DFT results

Q: What does r²SCAN+D3(BJ) give for v_In× in delafossite CuInO2 (cell size N_atoms = 28)?
A: The net spin moment of the cell is 3.001 μB and the largest spin moment on one atom is 0.330 μB.

Task: estimate the DFT-PBE result for v_Zn× (4-fold site) in hexagonal Ni3Zn2O8 (#186) (cell size N_atoms = 26).
Answer: net spin moment of the cell 2 μB and largest spin moment on one atom 0.266 μB